Calculations on fcc Al with GGA-PBE yield a density of 2.719 g/cm³, a mean distance to the nearest neighbour of 2.856 Å, a lattice constant a of 4.039 Å and a mean distance from the Al site to its 12 nearest neighbours of 2.856 Å. Experiment gives it a density of 2.7 g/cm³ (cubic, 293 K) and a = 4.04 Å.
Calculations on rhombohedral GaBN2 in R3m with MS2 yield a hole mass (harmonic mean over directions) of 0.549 m_e.
Calculations on orthorhombic Mg2ScTa in Pmm2 (+2.4% biaxial strain in the (001) plane, other dimensions held) with r²SCAN yield a density of states within about 0.2 eV of the Fermi level of 0.923 states/eV per atom.
Calculations on tetragonal TiNiSi2 in P4/mmm (+2% biaxial strain in the (001) plane) with GGA-PBEsol yield a volume of 12.8 Å³/atom.